Computed values

Formula	Symmetry	Method	Remark	net magnetic moment μ [μB/atom]
Si2BON3	P-62c	r²SCAN	-	0.00
Ba2CrPuO6	Fm-3m	r2SCAN+U	-	0.00
RbAg2BS3	No. 59	r²SCAN	-	0.00
TlMg(CO3)2	R-3	r²SCAN	-	0.00
NiPO4	P3121	r²SCAN	the magnetic order is undecided	0.50
Cs2Mg4SiSb2	No. 139	r²SCAN	-	0.00
CeAsTe	No. 62	r²SCAN	-	0.33
Li2CaThSe4	No. 6	r²SCAN	-	0.00
TlC8F	No. 143	r2SCAN+rVV10	-	0.00
NaGeCl3	No. 19	r2SCAN+rVV10	-	0.00
guanajuatite (Bi2Se3)	-	PBE	-	0.00
LiAl(CO3)2	No. 148	r²SCAN	-	0.00
Mn7Rh3	No. 109	r²SCAN	the magnetic order is undecided	0.40
BaZr(BO3)2	No. 166	HSE06	-	0.00
CoHf3Te6	No. 148	r²SCAN	-	0.20
SrV8O20	No. 3	HSE06	-	0.00